First-principles data

With PBEsol+D3, we obtain for InGa2Bi3 (space group P3m1) (+0.8% biaxial strain in the (0001) plane) a density of states N(E) averaged over approximately EF ± 0.2 eV of 0.112 states/eV per atom. Calculations on YZrPt4 (space group F-43m) with optB86b-vdW yield a density of states N(E) averaged over approximately EF ± 0.2 eV of 0.624 states/eV per atom. Calculations on In2NP (space group No. 164) with GGA-PBEsol yield a density of states N(E) averaged over approximately EF ± 0.2 eV of 0.382 states/eV per atom. Calculations on β-Ni3Sb (space group Fm-3m) with GGA-PBE yield a density of states N(E) averaged over approximately EF ± 0.2 eV of 0.681 states/eV per atom and a mean Fermi speed of 5.068 10⁵ m/s. With MS2, we obtain for Ta3CN2 (space group Amm2) (+2.4% uniaxial strain along [100]) (remark: doubtful: the average over energy may be far from the value at the Fermi level itself, and can even change the other way) a density of states N(E) averaged over approximately EF ± 0.2 eV of 0.225 states/eV per atom. With GGA-PBEsol, we obtain for Ag5NiSn2 intermetallic (space group No. 6) (ε_biax = +0.5% in the (100) plane) a density of states N(E) averaged over approximately EF ± 0.2 eV of 0.381 states/eV per atom, an energy relative to the unstrained structure of 0.325 meV atom⁻¹ and an average of the two in-plane principal stresses (tension taken as positive) of 0.624 GPa. With LDA (VWN), we obtain for Pt2NiCd intermetallic (space group No. 12) (ε_biax = +1% in the (010) plane) a density of states N(E) averaged over approximately EF ± 0.2 eV of 0.963 states/eV per atom and a mean Fermi speed of 3.419 10⁵ m/s. Calculations on lanthanum zirconium bromide (LaZrBr2) (space group No. 160) (ε_biax = +1% in the (0001) plane) with SCAN (remark: doubtful: the average over energy may be far from the value at the Fermi level itself, and can even change the other way) yield a density of states N(E) averaged over approximately EF ± 0.2 eV of 1.044 states/eV per atom. With GGA-PBEsol, we obtain for NiMo2 intermetallic (space group No. 139) (at the lattice parameters of TiMo2) a density of states N(E) averaged over approximately EF ± 0.2 eV of 1.630 states/eV per atom, a ħω_p (directional average) of 4.161 eV, an ωp (basal plane) of 4.034 eV, an ωp ∥ c of 4.403 eV, a directionally averaged resistivity–mean free path product of 8.581 10⁻¹⁶ Ω m² and a basal-plane ρλ of 8.366 10⁻¹⁶ Ω m². Calculations on SiGe2C (space group No. 115) (+1.5% uniaxial strain parallel to [100]) with optB88-vdW yield a density of states N(E) averaged over approximately EF ± 0.2 eV of 0.063 states/eV per atom, an energy relative to the unstrained structure of 2.010 meV atom⁻¹ and a stress along the uniaxial loading direction (positive for tension) of 2.454 GPa. With r²SCAN, we obtain for tantalum niobium boride (TaNb2B2) (space group No. 127) ((001) biaxial strain, ε∥ = +4.5%, ε⊥ = 0) a density of states N(E) averaged over approximately EF ± 0.2 eV of 0.317 states/eV per atom, an energy relative to the unstrained structure of 91.86 meV atom⁻¹ and an average of the two in-plane principal stresses (tension taken as positive) of 23.36 GPa. With LDA, we obtain for scandium carbide (Sc2C) (space group No. 164) a density of states N(E) averaged over approximately EF ± 0.2 eV of 0.918 states/eV per atom and a mean Fermi speed of 2.081 10⁵ m/s. With revPBE+D3, we obtain for CuCd4Sb3 (space group P-6m2) (at 1 GPa) a density of states N(E) averaged over approximately EF ± 0.2 eV of 0.414 states/eV per atom. With LDA, we obtain for yttrium scandium manganese oxide (YScMn2O6) (space group No. 164) a density of states N(E) averaged over approximately EF ± 0.2 eV of 0.146 states/eV per atom, a spin polarisation in the vicinity of the Fermi level of -28.63 % and a maximum local spin moment of 3.170 μ_B. Calculations on iron nickel germanide (FeNi2Ge) (space group No. 123) (ε_biax = -2% in the (001) plane) with LDA (VWN) (remark: not the ground state) yield a density of states N(E) averaged over approximately EF ± 0.2 eV of 0.834 states/eV per atom, a mean Fermi speed of 1.712 10⁵ m/s, a spin polarisation in the vicinity of the Fermi level of -73.29 % and a maximum local spin moment of 1.842 μ_B. Calculations on AuHgSn8 intermetallic (space group No. 21) (-1.6% uniaxial strain parallel to [100]) with vdW-DF2 (remark: doubtful) yield a density of states N(E) averaged over approximately EF ± 0.2 eV of 0.515 states/eV per atom. With r²SCAN, we obtain for hafnium titanium iridium silicide (HfTi2IrSi4) (space group No. 6) a density of states N(E) averaged over approximately EF ± 0.2 eV of 0.456 states/eV per atom. Calculations on ordered Hf0.5Zr0.25Ti0.25N (space group No. 8) (ε_biax = -1.5% in the (001) plane) with GGA-PBE yield a density of states N(E) averaged over approximately EF ± 0.2 eV of 0.337 states/eV per atom. With PW91, we obtain for hcp Tl a density of states N(E) averaged over approximately EF ± 0.2 eV of 0.426 states/eV per atom and a mean Fermi speed of 11.28 10⁵ m/s. With GGA-PBEsol, we obtain for barium zirconium tin oxide (Ba6ZrSnO2) (space group No. 123) a density of states N(E) averaged over approximately EF ± 0.2 eV of 1.167 states/eV per atom. With LDA, we obtain for WNbSSe3 (space group No. 156) (ε_biax = +0.5% in the (0001) plane) a density of states N(E) averaged over approximately EF ± 0.2 eV of 0.465 states/eV per atom. With GGA-PBE, we obtain for NiBN2 (space group P-6m2) (on the lattice of FeBN2) a density of states N(E) averaged over approximately EF ± 0.2 eV of 0.433 states/eV per atom and a maximum local spin moment of 0.000 μ_B. With GGA-PBEsol, we obtain for ordered HgTe0.5S0.5 (space group No. 166) a density of states N(E) averaged over approximately EF ± 0.2 eV of 0.518 states/eV per atom and a mean Fermi speed of 5.893 10⁵ m/s. Calculations on gold chromium selenide (AuCrSe2) (space group No. 164) with GGA-PBEsol yield a density of states N(E) averaged over approximately EF ± 0.2 eV of 0.260 states/eV per atom, a mean Fermi speed of 3.810 10⁵ m/s, a spin polarisation in the vicinity of the Fermi level of 40.15 % and a maximum local spin moment of 2.926 μ_B.